DFT results

We ran SevenNet-0 (machine-learned potential) on CsNdTi2O6 in P4/mmm and found that its volume is 12.7 Å³ per atom.
When hexagonal La2O3 is calculated with DFT (PBEsol), the static permittivity is 26.2. Measurements on it find a static permittivity of 30 (approximate).
When HfTa3Si4 in Pmm2 is calculated with PET-OMat-S (machine-learned potential), the lowest optical phonon at the zone centre (negative if imaginary) is 13.65 cm⁻¹.
When Cd3STe2 in P-3m1 is calculated with WC, the computed band gap is 0.00 eV.
We ran r2SCAN meta-GGA on inverse trirutile Cr2TeO6 (+1.5% biaxial strain in the (001) plane) (remark: not the ground state) and found that its largest spin moment on one atom is 2.712 μB. Experiment gives unstrained Cr2TeO6 (P42/mnm) an ordered moment of 2.45 μB (for Cr, 4.2 K).
When AlCu2InO4 in P-3m1 (-0.8% biaxial strain in the (0001) plane) is calculated with DFT (PBEsol), the lattice constant a is 3.043 Å, the lattice constant c is 11.62 Å, the density is 5.929 g/cm³, the mean distance to the nearest neighbour is 1.901 Å, the shortest distance from Cu to its first shell of neighbours is 1.848 Å and the longest distance from Cu to its first shell of neighbours is 1.856 Å.
We ran DFT (PBEsol) on 14H-SiC in P3m1 (remark: doubtful: the differences between the cells may be largely numerical noise or rounding) and found that its computed band gap is 1.69 eV. In experiments on SiC (6H, P63mc), the band gap is 3.03 eV (0 K, indirect).
When Hf3VS8 in P2/m (-1% uniaxial strain along [010]) is calculated with DFT (PBE), the density of states within about 0.4 eV of the Fermi level is 0.272 states/eV per atom, the spin polarisation near the Fermi level is 78.00 % and the largest spin moment on one atom is 1.330 μB.
When InGaSe3 in R3c is calculated with MACE-MPA-0 (machine-learned potential), the elastic constant C11 is 51.31 GPa, the elastic constant C12 is 74.62 GPa, the elastic constant C13 is 13.41 GPa, the elastic constant C33 is 50.94 GPa and the elastic constant C44 is -2.51 GPa.
When TiTa7Al2C6 in P3m1 (-1% biaxial strain in the (0001) plane) is calculated with r2SCAN+rVV10, the density of states within about 0.4 eV of the Fermi level is 0.243 states/eV per atom.
We ran PBE+D3(BJ) on Nb2MoReS8 in Pmm2 (-1.6% uniaxial strain along [100]) and found that its longest distance from Nb to its first shell of neighbours is 2.450 Å and its mean transverse strain is 0.265 %.
When SnGe in Pmma (+2.25% shear strain between [100] and [010]) is calculated with PET-OMAD-S (machine-learned potential), the lowest optical phonon at the zone centre (negative if imaginary) is 45.00 cm⁻¹.